Within LDA, B-doped wurtzite GaN with B on 8.33% of cation sites ((0001) film, +2% epitaxial strain, one Ga44B4N48 SQS supercell, single-domain state) (remark: not checked against measurements) is found to have an elastic stiffness constant C11 of 347 GPa, an elastic stiffness constant C12 of 110 GPa, an elastic stiffness constant C13 of 96 GPa, an elastic stiffness constant C33 of 387 GPa and an elastic stiffness constant C44 of 105 GPa.

layer-ordered wurtzite AlN with In on 16.7% of cation sites, all in every second (0001) cation layer (σ = 0, Al40In8N48 supercell, monodomain) was studied in r2SCAN+rVV10 (remark: not checked against measurements), where its elastic stiffness constant C11 equals 362 GPa, its elastic stiffness constant C12 equals 134 GPa, its elastic stiffness constant C13 equals 106 GPa, its elastic stiffness constant C33 equals 367 GPa and its elastic stiffness constant C44 equals 102 GPa.

Mn-doped polar orthorhombic Hf0.5Zr0.5O2 (Pca2₁) with Mn on 9.38% of cation sites and charge-compensating vacancies on 4.69% of O sites (fully relaxed (zero stress), one Zr15Hf14Mn3O61 SQS realization, single ferroelectric domain, Voigt axes 1 ∥ long lattice vector and 3 ∥ P counted from fluorite) was studied in LDA (remark: not checked against measurements; the gap is narrow, which makes responses unsure), where its elastic stiffness constant C11 equals 336 GPa, its elastic stiffness constant C22 equals 363 GPa, its elastic stiffness constant C33 equals 357 GPa, its elastic stiffness constant C23 equals 128 GPa, its elastic stiffness constant C13 equals 122 GPa and its elastic stiffness constant C12 equals 151 GPa.

Within LDA, O-deficient orthorhombic Pca2_1 ZrO2 with uncompensated vacancies on 1.56% of the O sites (monodomain (111) epilayer, biaxial strain ε∥ = -2%, Zr32O63 cell, longest lattice axis as 1, direction of P from the fluorite parent as 3) (remark: not checked against measurements) is found to have an elastic stiffness constant C11 of 436 GPa, an elastic stiffness constant C22 of 395 GPa, an elastic stiffness constant C33 of 335 GPa, an elastic stiffness constant C23 of 132 GPa, an elastic stiffness constant C13 of 144 GPa and an elastic stiffness constant C12 of 196 GPa.